α-lithium nitride, O_{N}, on 1 of 8 sublattice sites by BLYP+D3(BJ) (remark: doubtful: it includes the strain energy of another functional's geometry) => substitution energy -2.36 eV
Cs2IrFCl5 in I4mm, (100) surface, 3.6 Å film by HSE06 => electron affinity 5.09 eV
LaCr2P2 in I4/mmm, Co substituting for Cr, 1 in 10 by PBEsol+DMFT => largest lasting moment of a d shell in the paramagnet 1.094 μB, largest instantaneous moment of a d shell 2.233 μB
Ca2Ni4ZnP3 in P-4m2, Va_{Ni}^0 (site 2 of 3), 30-atom cell, μi = μi(pure element) by PBEsol => formation energy 1.26 eV
(100)-oriented Ca3Zn surface in Pnma, 3.9 Å thin film by PBEsol => density of states within about 0.2 eV of the Fermi level 0.915 states/eV per atom
ZnIn4Ga5 in P1 by HISS => density of states within about 0.4 eV of the Fermi level 0.333 states/eV per atom
orthorhombic AgCNS, Sn_{Ag}, on 1 of 8 sublattice sites by DD-r2SCANH => calculated gap between filled and empty levels 1.984 eV, net spin moment of the cell 1 μB, largest spin moment on one atom 0.146 μB
BaIrGe in P213, (001) surface, 10.1 Å film by r2SCAN+D3(BJ)-ATM => density of states within about 0.2 eV of the Fermi level 0.413 states/eV per atom
Pt3Se4Te2 in R3, Sb_{Te} (site 2 of 2), on 1 of 8 sublattice sites by r²SCAN (remark: doubtful: it includes the strain energy of another functional's geometry) => substitution energy -0.03 eV
(110)-oriented Ta2AuAl surface in P4mm, 10.1 Å thin film by WC => work function 4.19 eV
(100)-oriented Nb4CrN5 surface in I4/m, 13.7 Å thin film by r²SCAN (remark: doubtful) => surface energy 1.59 J/m²
Sc4Ir2Si, (0001) thin film, roughly 15 angstroms thick, using the ordered phase's crystallographic axes, outermost scandium atoms replaced by hafnium by MS-B86bl => work function 2.72 eV
(0001)-oriented Nb3Se4 surface in P63/m, 6.9 Å thin film by PBEsol => surface energy 1.10 J/m²
CsScHgF6 in P312, Cs_{i}^0, 27-site supercell by GW (G₀W₀@r2SCAN) (remark: doubtful) => calculated widest gap near the Fermi level 2.918 eV
Cd8SSeTe6 in Cm, Va_{Cd}^0 (site 2 of 8), 32-atom cell, μi = μi(pure element) by mBEEF (remark: doubtful: it includes the strain energy of another functional's geometry) => formation energy 3.20 eV
Ba2Pt6BSb in R-3m by r²SCAN => density of states within about 0.4 eV of the Fermi level 0.418 states/eV per atom